[r²SCAN] NiPt5 (P-62m), (10-10) surface plane, 8.1 Å film: total magnetic moment per atom = 0.6 μB/atom
[r²SCAN] UAsTe (P4/nmm), (100) surface plane, 4.1 Å film (remark: doubtful: the cell isn't fully relaxed): total magnetic moment per atom = 0.9 μB/atom
[r²SCAN] MnYC2 (P6_3/mmc), (11-20) surface plane, 5.0 Å film (remark: doubtful: the cells may differ in a second way, such as a distortion that only some of them made, so their differences needn't come from the stated change): total magnetic moment per atom = 0.5 μB/atom
[HISS] CuSr2P2O8 (C2/m), (001) surface plane, 12.6 Å film (remark: not the ground state): total magnetic moment per atom = 0.1 μB/atom
[optB88-vdW] BaVNiP2 (I-4m2): total magnetic moment per atom = 0.2 μB/atom
[LDA] Al3CuCo3Ag (P4mm): total magnetic moment per atom = 0.4 μB/atom
[vdW-DF-cx] Co2Ir3Mo (P-1): total magnetic moment per atom = 0.3 μB/atom
[optB88-vdW] Co3Pt4Cu (P4/mmm): total magnetic moment per atom = 0.9 μB/atom
[r²SCAN] Ni2Rh8RuFe (Cm): total magnetic moment per atom = 0.7 μB/atom
[HSE06] Ni8PtCo2 (C2/m) (remark: doubtful: the cells may be in different spin or electronic states, so their differences needn't come from the stated change): total magnetic moment per atom = 1.0 μB/atom
[r²SCAN] Sr2Sn, (001) film, about 10 Å thick, with Eu for the outermost Sr: total magnetic moment per atom = 1.2 μB/atom
[r2SCAN+rVV10] AlFeCu2O4 (P-3m1), (11-20) surface plane, 7.0 Å film: total magnetic moment per atom = 0.6 μB/atom
[HSE06] Al2Fe8Si (C2/m), (001) surface plane, 15.8 Å film: total magnetic moment per atom = 1.9 μB/atom
[LDA] URuSn (P-62m): total magnetic moment per atom = 0.4 μB/atom
[SCAN] VTiNb2O8 (Cmmm): total magnetic moment per atom = 0.2 μB/atom
[r²SCAN] Ni3Pt4Fe2 (C2/m): total magnetic moment per atom = 1.1 μB/atom
[PBEsol] LaFeSi2 (Cmcm), (100) surface, 10.3 Å film: total magnetic moment per atom = 0.2 μB/atom
[PBEsol] Ir2CoPt (P4mm), (110) surface, 5.7 Å film (remark: doubtful): total magnetic moment per atom = 0.4 μB/atom
[HSE06] Rb2NaMnF6, (100) film, about 12 Å thick: total magnetic moment per atom = 0.4 μB/atom
[rVV10] NiFe4Hf (F-43m): total magnetic moment per atom = 1.3 μB/atom
[PBEsol] FeAs, (001) film, about 9 Å thick (remark: not the ground state; doubtful): total magnetic moment per atom = 0.3 μB/atom
[HSE12] In5NiCo4 (P4/mmm): total magnetic moment per atom = 0.6 μB/atom
[LDA] MoCo2Pt, (100) film, about 7 Å thick, with Ni for the outermost Co: total magnetic moment per atom = 0.1 μB/atom
[PBEsol] Sn3V2Te10 (C2/m): total magnetic moment per atom = 0.1 μB/atom